Computed values

BEEF-vdW predicts that Ni_i^{0} in TlNiGaF6 (P312) (27-atom cell, μ_i = μ_i(pure element)) (remark: doubtful: it includes the strain energy of another functional's geometry) has a formation enthalpy of 3.04 eV.
MACE-MPA-0 (machine-learned potential) gives a neutral Al vacancy in YTaAl (P4/nmm) (24-atom cell, from the pure elements) a formation enthalpy of 2.11 eV.
DFT (PBEsol) gives Va_Mg^{0} in MgCo (Fd-3m) (supercell of 24 atoms, under cobalt-rich conditions) a formation enthalpy of 1.83 eV.
DFT (PBEsol) predicts that In_Al^{0} in ordered In0.25Ga0.5Al0.25P (P1) (48-atom cell, μ_i = μ_i(pure element)) has a formation enthalpy of 0.82 eV.
HSE06 hybrid DFT predicts that Va_Sc^{0} in Sc2SbTe (R-3m) (28-atom cell, μ_i = μ_i(pure element)) (remark: doubtful: it includes the strain energy of another functional's geometry) has a formation enthalpy of 0.99 eV.
BEEF-vdW gives Va_Sr^{0} (site 1 of 2) in ordered Sr2NBr0.5I0.5 (R-3m) (32-atom cell, μ_i = μ_i(pure element)) (remark: doubtful: it includes the strain energy of another functional's geometry) a formation enthalpy of 3.90 eV.
r2SCAN meta-GGA gives Va_Pt^{0} (next to 5 Se and 1 Te) in a sheet of ordered PtSe1.5Te0.5 (24-atom cell, μ_i = μ_i(pure element)) (remark: doubtful: it includes the strain energy of another functional's geometry) a formation enthalpy of 3.40 eV.
DFT (PBEsol) predicts that a neutral Bi-on-As antisite in Sc4AsSb2Bi (P2/m) (32-atom cell, from the pure elements) has a formation enthalpy of 1.19 eV.
DFT (PBEsol) predicts that Va_Pd^{0} in Y2Pd2Ga (P4/mbm) (30-atom cell, μ_i = μ_i(pure element)) has a formation enthalpy of 1.39 eV.
HSE06 hybrid DFT predicts that Sc_Co^{0} in ScRh2CoB (P4/mmm) (30-atom cell, μ_i = μ_i(pure element)) (remark: doubtful: it includes the strain energy of another functional's geometry) has a formation enthalpy of 1.10 eV.
DFT-LDA predicts that Va_Ag^{0} (site 5 of 7) in Ag7Al3 (P1) (supercell of 30 atoms, under aluminum-rich conditions) (remark: doubtful: it includes the strain energy of another functional's geometry) has a formation enthalpy of 1.14 eV.
r2SCAN meta-GGA gives Va_Sb^{0} in Nb2CSb (R-3m) (28-atom cell, μ_i = μ_i(pure element)) a formation enthalpy of 1.90 eV.
mBEEF predicts that Va_Sb^{0} in Ag3SbSe3 (R-3) (28-atom cell, μ_i = μ_i(pure element)) (remark: doubtful: it includes the strain energy of another functional's geometry) has a formation enthalpy of 1.09 eV.
DFT-LDA gives Va_Zn^{0} in SrZn (Pnma) (supercell of 32 atoms, under strontium-rich conditions) (remark: doubtful: it includes the strain energy of another functional's geometry) a formation enthalpy of 0.82 eV.
rev-vdW-DF2 predicts that In_Ir^{0} in Ir2Ni4In2C (P4/mmm) (36-atom cell, μ_i = μ_i(pure element)) (remark: doubtful: it includes the strain energy of another functional's geometry) has a formation enthalpy of 1.64 eV.
r2SCAN meta-GGA gives Ru_Ir^{0} (site 3 of 3) in RuIr3 (C2/m) (supercell of 32 atoms, under iridium-rich conditions) a formation enthalpy of 0.12 eV.
DFT (PBEsol) gives a neutral W vacancy (next to 4 Ta and 4 W) in TaW2Mo (Pmmm) (32-atom cell, from the pure elements) a formation enthalpy of 3.91 eV.
SevenNet-l3i5 (machine-learned potential) predicts that a neutral As-on-Ga antisite in GaAl3As3Sb (Pmm2) (32-atom cell, from the pure elements) has a formation enthalpy of 1.16 eV.
r2SCAN meta-GGA predicts that Zn_Cd^{0} (site 3 of 3) in Cd3Zn3S4Te2 (Cm) (36-atom cell, μ_i = μ_i(pure element)) has a formation enthalpy of -0.08 eV.
r2SCAN meta-GGA gives O_i^{0} in Ti10CuSb5 (C2) (32-atom cell, μ_i = μ_i(pure element)) a formation enthalpy of -4.32 eV.
HSE06 hybrid DFT gives Va_C^{0} (site 1 of 4) in MoSi3C4 (P1) (32-atom cell, μ_i = μ_i(pure element)) (remark: doubtful: it includes the strain energy of another functional's geometry) a formation enthalpy of 2.79 eV.
optB88-vdW predicts that Ga_Pd^{0} in MgPdGa (P-6m2) (36-atom cell, μ_i = μ_i(pure element)) (remark: doubtful: it includes the strain energy of another functional's geometry) has a formation enthalpy of 1.34 eV.
HSE06 hybrid DFT predicts that O_i^{0} in lead(II) zirconate (P2_1/c) (40-atom cell, μ_i = μ_i(pure element)) has a formation enthalpy of 1.28 eV.
SG4 gives Va_Zr^{0} (site 2 of 3) in Zr5S8 (R-3m) (supercell of 26 atoms, under zirconium-rich conditions) (remark: doubtful: it includes the strain energy of another functional's geometry) a formation enthalpy of 2.98 eV.
r2SCAN meta-GGA gives a neutral Pd vacancy (8-fold site) in Sr3Pd4Bi2Sb2 (P-3m1) (44-atom cell, from the pure elements) (remark: doubtful: it includes the strain energy of another functional's geometry) a formation enthalpy of 0.64 eV.
PET-OMAD-S (machine-learned potential) gives Va_La^{0} (12-fold site) in La3PdIn11 (P4/mmm) (30-atom cell, μ_i = μ_i(pure element)) a formation enthalpy of 2.37 eV.
HSE06 hybrid DFT predicts that W_i^{0} in hP16-tungsten triboride (supercell of 48 atoms, under boron-rich conditions) (remark: doubtful: it includes the strain energy of another functional's geometry) has a formation enthalpy of 2.87 eV.
r2SCAN meta-GGA predicts that Va_S^{0} (6-fold site) in Na2NbVS4 (P-6m2) (32-atom cell, μ_i = μ_i(pure element)) has a formation enthalpy of 4.13 eV.
r2SCAN+SOC gives Ag_Ir^{0} in La2IrAgZn (P-1) (30-atom cell, μ_i = μ_i(pure element)) (remark: doubtful: it includes the strain energy of another functional's geometry) a formation enthalpy of 1.27 eV.
SevenNet-0 (machine-learned potential) predicts that Va_Gd^{0} in GdRu3B2 (P6/mmm) (36-atom cell, μ_i = μ_i(pure element)) has a formation enthalpy of 2.71 eV.
optB86b-vdW gives a neutral Pb vacancy (site 2 of 2) in MgPb3Sn2Te6 (P-1) (36-atom cell, from the pure elements) (remark: doubtful: it includes the strain energy of another functional's geometry) a formation enthalpy of 1.60 eV.
N12 predicts that Va_Sb^{0} in FrNa2SbS4 (I-42m) (32-atom cell, μ_i = μ_i(pure element)) (remark: doubtful: it includes the strain energy of another functional's geometry) has a formation enthalpy of 4.21 eV.